At the PET-MAD-S 1.6 (machine-learned potential) level, NaMgSb in P4/nmm (lattice parameters set to NaMgBi values) shows a polycrystalline shear modulus in the Voigt-Reuss-Hill approximation of 14.81 GPa, a VRH Young's modulus of 36.65 GPa, a C11 of 58.51 GPa, a C12 of 1.44 GPa, a C13 of 11.98 GPa and a C33 of 42.25 GPa. At the PET-MAD-S 1.6 (machine-learned potential) level, Mg3In3Si2 in Pm shows a polycrystalline shear modulus in the Voigt-Reuss-Hill approximation of 13.10 GPa and a VRH Young's modulus of 34.92 GPa. According to PET-OMAD-S (machine-learned potential), HfP (hafnium phosphide) in Fm-3m has a polycrystalline shear modulus in the Voigt-Reuss-Hill approximation of 65.06 GPa, a VRH Young's modulus of 171.1 GPa, a C11 of 366.4 GPa, a C12 of 47.55 GPa, a C44 of 32.05 GPa and a ν_VRH of 0.315. According to PET-OMAD-S+D3(BJ) (machine-learned potential), ScB4Al3N8 in Pm has a polycrystalline shear modulus in the Voigt-Reuss-Hill approximation of 105.2 GPa, a VRH Young's modulus of 273.5 GPa, a ν_VRH of 0.300, a longitudinal sound speed in the polycrystalline material of 10.40 km/s, a transverse wave speed cT in a polycrystalline solid of 5.552 km/s and a Debye temperature from elastic constants of 902.8 K. At the CHGNet 0.3.0 (machine-learned potential) level, Fe3AsO7 in R3m shows a polycrystalline shear modulus in the Voigt-Reuss-Hill approximation of 29.48 GPa, a VRH Young's modulus of 79.73 GPa, a C11 of 117.0 GPa, a C12 of 67.21 GPa, a C13 of 75.56 GPa and a C33 of 146.5 GPa. According to PET-OMAD-S (machine-learned potential), PbSi5Ge6 in C2 has a polycrystalline shear modulus in the Voigt-Reuss-Hill approximation of 36.00 GPa, a VRH Young's modulus of 91.80 GPa, a ν_VRH of 0.275, a longitudinal sound speed in the polycrystalline material of 4.916 km/s, a transverse wave speed cT in a polycrystalline solid of 2.738 km/s and a Debye temperature from elastic constants of 321.2 K. At the PBE+D3(BJ) level, BiSbS3 in R3m shows a polycrystalline shear modulus in the Voigt-Reuss-Hill approximation of 24.83 GPa, a VRH Young's modulus of 61.20 GPa, a C11 of 97.92 GPa, a C12 of 27.49 GPa and a C13 of 21.18 GPa. According to rigid-ion Morse (force field), MgZn2O3 in P3m1 has a polycrystalline shear modulus in the Voigt-Reuss-Hill approximation of 35.09 GPa, a VRH Young's modulus of 97.18 GPa, a C11 of 210.3 GPa, a C12 of 114.5 GPa, a C13 of 97.05 GPa and a C33 of 227.4 GPa. At the GFN1-xTB (tight binding) level, In5P4As in I-4 shows a polycrystalline shear modulus in the Voigt-Reuss-Hill approximation of 23.19 GPa, a VRH Young's modulus of 62.13 GPa, a C11 of 90.36 GPa, a C12 of 48.76 GPa, a C13 of 54.19 GPa and a C33 of 85.75 GPa. At the PW91 level, MgZnIn4O8 in F-43m shows a polycrystalline shear modulus in the Voigt-Reuss-Hill approximation of 56.14 GPa, a VRH Young's modulus of 147.9 GPa, a C11 of 190.8 GPa, a C12 of 107.2 GPa and a C44 of 68.39 GPa. At the MACE-MPA-0 (machine-learned potential) level, AlAsO4 in I-4 (on the lattice of AlPO4) shows a polycrystalline shear modulus in the Voigt-Reuss-Hill approximation of 17.16 GPa, a VRH Young's modulus of 41.46 GPa, a C11 of 58.75 GPa, a C12 of -9.95 GPa, a C13 of 18.84 GPa and a C33 of 42.58 GPa. At the SevenNet-l3i5+D3(BJ) (machine-learned potential) level, Sc5Al3N8 in R-3m shows a polycrystalline shear modulus in the Voigt-Reuss-Hill approximation of 118.6 GPa, a VRH Young's modulus of 300.9 GPa, a C11 of 391.6 GPa, a C12 of 147.2 GPa, a C13 of 101.5 GPa and a C33 of 464.3 GPa. According to PBE+D3(BJ), 1T-hafnium diselenide has a polycrystalline shear modulus in the Voigt-Reuss-Hill approximation of 27.19 GPa, a VRH Young's modulus of 65.46 GPa, a C11 of 120.3 GPa, a C12 of 23.59 GPa and a C13 of 8.96 GPa. At the DFT (LDA) level, CsKMgSe2 in P-4m2 shows a polycrystalline shear modulus in the Voigt-Reuss-Hill approximation of 9.66 GPa, a VRH Young's modulus of 26.03 GPa, a C11 of 39.47 GPa, a C12 of 23.07 GPa and a C13 of 20.24 GPa. According to SevenNet-l3i5 (machine-learned potential), VSiC2 in P63mc has a polycrystalline shear modulus in the Voigt-Reuss-Hill approximation of 65.62 GPa, a VRH Young's modulus of 180.0 GPa, a C11 of 354.7 GPa, a C12 of 169.3 GPa, a C13 of 184.0 GPa and a C33 of 322.9 GPa. In the lab, CdSe (P63mc) shows a shear modulus of 15.3 GPa, a Young's modulus of 42 GPa and a Poisson's ratio of 0.37. At the PET-MAD-S 1.6 (machine-learned potential) level, B1 cadmium selenide shows a polycrystalline shear modulus in the Voigt-Reuss-Hill approximation of 30.32 GPa, a VRH Young's modulus of 78.45 GPa, a C11 of 110.9 GPa, a C12 of 39.69 GPa, a C44 of 27.24 GPa and a ν_VRH of 0.294. At the PET-OMAD-S (machine-learned potential) level, SnZnSeTe in R3m shows a polycrystalline shear modulus in the Voigt-Reuss-Hill approximation of 19.56 GPa, a VRH Young's modulus of 51.78 GPa, a C11 of 79.12 GPa, a C12 of 44.71 GPa, a C13 of 30.08 GPa and a C33 of 74.78 GPa. At the MACE-MPA-0 (machine-learned potential) level, Cs2LiGaI6 in P4/mmm shows a polycrystalline shear modulus in the Voigt-Reuss-Hill approximation of 4.39 GPa, a VRH Young's modulus of 10.83 GPa, a C11 of 26.38 GPa, a C12 of 5.66 GPa, a C13 of 4.10 GPa and a C33 of 4.15 GPa. According to GFN1-xTB (tight binding), 2H-SiGe has a polycrystalline shear modulus in the Voigt-Reuss-Hill approximation of 37.98 GPa, a VRH Young's modulus of 97.62 GPa and an E − E(P3m1) of 15.80 meV per atom. At the DFT-r2SCAN level, Nb4C3N in Pm-3m shows a polycrystalline shear modulus in the Voigt-Reuss-Hill approximation of 204.9 GPa, a VRH Young's modulus of 505.3 GPa, a C11 of 687.7 GPa, a C12 of 129.2 GPa and a C44 of 166.3 GPa. According to PET-OMat-S (machine-learned potential), Hf2RuNb2N5 in R3m has a polycrystalline shear modulus in the Voigt-Reuss-Hill approximation of 111.4 GPa, a VRH Young's modulus of 292.1 GPa, a C11 of 456.4 GPa, a C12 of 186.3 GPa, a C13 of 194.5 GPa and a C33 of 303.8 GPa. According to PET-OMAD-S+D3(BJ) (machine-learned potential), Sc3InS3Se3 in R3m has a polycrystalline shear modulus in the Voigt-Reuss-Hill approximation of 21.72 GPa, a VRH Young's modulus of 56.64 GPa, a C11 of 105.8 GPa, a C12 of 40.82 GPa, a C13 of 22.92 GPa and a C33 of 65.93 GPa. According to SevenNet-0 (machine-learned potential), Ti4CrFe2Ir in R3m has a polycrystalline shear modulus in the Voigt-Reuss-Hill approximation of 35.55 GPa, a VRH Young's modulus of 100.9 GPa, a C11 of 267.6 GPa, a C12 of 193.7 GPa, a C13 of 187.3 GPa and a C33 of 222.8 GPa. According to PET-OMAD-S (machine-learned potential), PbCdSSe in R3m has a polycrystalline shear modulus in the Voigt-Reuss-Hill approximation of 24.87 GPa, a VRH Young's modulus of 65.88 GPa, a C11 of 93.29 GPa, a C12 of 48.00 GPa, a C13 of 47.30 GPa and a C33 of 91.79 GPa. According to PET-MAD-S 1.6 (machine-learned potential), monteponite (cadmium oxide) (lattice parameters set to CaO values) has a polycrystalline shear modulus in the Voigt-Reuss-Hill approximation of 44.34 GPa, a VRH Young's modulus of 117.5 GPa, a C11 of 153.8 GPa, a C12 of 90.61 GPa, a C44 of 55.66 GPa and a ν_VRH of 0.325. At the WC level, cubic perovskite rubidium magnesium fluoride in Pm-3m shows a polycrystalline shear modulus in the Voigt-Reuss-Hill approximation of 45.04 GPa, a VRH Young's modulus of 111.6 GPa, a C11 of 124.0 GPa, a C12 of 45.03 GPa and a C44 of 49.17 GPa. Measurements on unstrained TiC (NaCl type, Fm-3m) find a Poisson's ratio of 0.188 (ceramic, 296 K, hot pressed, porosity below 2%). Measurements on unstrained TiC (cubic, Fm-3m) find a Young's modulus of 460 GPa. Measurements on unstrained TiC (face centered cubic, Fm-3m) find a shear modulus of 186 GPa. At the PET-OMat-S (machine-learned potential) level, TiC (titanium carbide) in Fm-3m (lattice parameters set to HfC values) shows a polycrystalline shear modulus in the Voigt-Reuss-Hill approximation of 92.41 GPa, a VRH Young's modulus of 208.8 GPa, a C11 of 160.5 GPa, a C12 of 60.81 GPa, a C44 of 139.6 GPa and a ν_VRH of 0.130. According to PET-OMat-S (machine-learned potential), L12 Pt3Fe in Pm-3m (remark: not the ground state) has a polycrystalline shear modulus in the Voigt-Reuss-Hill approximation of 80.54 GPa, a VRH Young's modulus of 213.6 GPa, a C11 of 275.8 GPa, a C12 of 169.1 GPa and a C44 of 106.1 GPa. At the DFT-PBEsol level, In2GaP2Sb in P3m1 shows a polycrystalline shear modulus in the Voigt-Reuss-Hill approximation of 31.65 GPa, a VRH Young's modulus of 80.94 GPa, a C11 of 110.2 GPa, a C12 of 40.42 GPa, a C13 of 32.39 GPa and a C33 of 117.8 GPa. According to SevenNet-0 (machine-learned potential), GaSc7N8 in Pmm2 has a polycrystalline shear modulus in the Voigt-Reuss-Hill approximation of 49.77 GPa, a VRH Young's modulus of 134.0 GPa, a ν_VRH of 0.346, a longitudinal sound speed in the polycrystalline material of 7.676 km/s, a transverse wave speed cT in a polycrystalline solid of 3.721 km/s and a Debye temperature from elastic constants of 512.5 K. At the PET-OMat-S (machine-learned potential) level, Ga4SeS3 in Pm shows a polycrystalline shear modulus in the Voigt-Reuss-Hill approximation of 16.28 GPa, a VRH Young's modulus of 41.70 GPa, a ν_VRH of 0.280, a longitudinal sound speed in the polycrystalline material of 3.729 km/s, a transverse wave speed cT in a polycrystalline solid of 2.060 km/s and a Debye temperature from elastic constants of 235.1 K. At the MACE-MPA-0 (machine-learned potential) level, Ga2AlP2Sb in P3m1 shows a polycrystalline shear modulus in the Voigt-Reuss-Hill approximation of 32.38 GPa, a VRH Young's modulus of 83.68 GPa, a C11 of 110.2 GPa, a C12 of 44.01 GPa, a C13 of 40.60 GPa and a C33 of 135.4 GPa.